Simulation summary

PbPd3O6 (space group Cmmm) by r2SCAN → calculated energy band gap 0.00 eV
PbMo6Se6S2 (space group P1, no. 1) by r2SCAN → calculated energy band gap 0.00 eV
CdSeO3 (space group Pnma, no. 62), gap: HSE06, wavelength: 589, thickness: 500 by an independent-particle absorption spectrum (r2SCAN, shifted to HSE06's gap) → calculated optical absorption edge minus bandgap 0.53 eV, polarization anisotropy of the absorption onset 0.09 eV, linear absorption coefficient at a wavelength of 589 nm 0.00 per μm, photovoltaic efficiency limit for an absorber thickness of 500 nm 0.0 %, 589 nm refractive index 2.01, optical birefringence at 589 nm 0.136
LiRh2Al intermetallic (space group Fm-3m, no. 225) by r2SCAN → ΔH_f -0.69 eV/atom
La2Co3Ga intermetallic (space group R-3m, no. 166) by r2SCAN → magnetization M 0.65 μB per atom
Au2MnAl intermetallic (space group Fm-3m, no. 225) by PBE → magnetization M 0.97 μB per atom; vs experimental value: saturation moment per atom 1.05 μB (L2_1)
Fe3CoPt intermetallic (space group Pnma, no. 62) by PBE → crystal density 11.05 g/cm^3, E_hull (compound itself excluded from the hull) 74 meV atom⁻¹, cohesive energy 5.11 eV/atom, electronic density of states at the Fermi level N(E_F) 0.92 per eV per atom
magnesium rhodium antimonide (MgRh6Sb4) (space group P-6m2, no. 187) by r2SCAN → crystal density 9.60 g/cm^3, cohesive energy 4.50 eV/atom, electronic density of states at the Fermi level N(E_F) 0.48 per eV per atom
Cs3Mo2Br9 (space group R3m) by r2SCAN → magnetization M 0.43 μB per atom
tin fluoride (SnF4) (space group P4/mbm, no. 127) by r2SCAN+rVV10 → ΔH_f -2.58 eV/atom; vs experimental value: SnF4 (I4/mmm): formation enthalpy -1188 kJ/mol, or -2.463 eV/atom (298.15 K)
lithium manganese vanadium chloride (LiMnVCl6) (space group Pnn2, no. 34) by r2SCAN+U → maximum atomic magnetic moment μ_max 4.49 μB, spontaneous magnetization 0.00 T, energy gain of the FM state over the most stable alternative spin configuration -1 meV per magnetic atom
NaCuFe2S4 (space group P21/m) by r2SCAN → magnetization M 0.00 μB per atom